Computed values

Calculations on Sc₃YZn₂ (No. 26) with r2SCAN yield a total magnetic moment per atom of 0.00 μB per atom.
With r2SCAN, we obtain for Co₃Si₅Y₂ (No. 72) a total magnetic moment per atom of 0.06 μB per atom.
With r2SCAN, we obtain for Ca2ZnGe (P21/m) an electric field gradient V_zz at Zn of 11.2 ×10²¹ V/m², a η_Q(Zn) of 0.26, a magnitude of the Zn quadrupole coupling constant of 33.1 MHz, a highest NQR transition frequency for Zn of 9.82 MHz, an electric field gradient V_zz at Ge of -0.85 ×10²¹ V/m² and a η_Q(Ge) of 0.23.
Calculations on CsK2TeCl (Cmcm) with r2SCAN+rVV10 yield a calculated electronic band gap of 2.20 eV.
Calculations on Ca2AlF7 (Pnma) with r2SCAN yield a 11 component of the elastic stiffness tensor in Voigt notation of 139 GPa, a 12 component of the elastic stiffness tensor in Voigt notation of 25.4 GPa, a 13 component of the elastic stiffness tensor in Voigt notation of 45.9 GPa, a 22 component of the elastic stiffness tensor in Voigt notation of 175 GPa, a 23 component of the elastic stiffness tensor in Voigt notation of 43.4 GPa and a 33 component of the elastic stiffness tensor in Voigt notation of 166 GPa.
Calculations on W2Rh3Zn (P4/mmm) with r2SCAN yield a g(E_F) of 0.48 per eV per atom.
Calculations on AlBa₅I₅ (No. 12) with r2SCAN+rVV10 yield a Drude plasma energy ħΩ_p of 0.77 eV, a r.m.s. Fermi speed of 2.06 ×10⁵ m/s, a ρ_0 × λ of 185 ×10⁻¹⁶ Ω m², a lowest free-carrier plasma energy of 0.71 eV, a plasma frequency along the direction where it is highest of 0.81 eV and a resistivity × MFP along the best axis of 166 ×10⁻¹⁶ Ω m².
With r2SCAN, we obtain for H₆Ti₅ (No. 71) a V/N of 9.2 Å3/atom.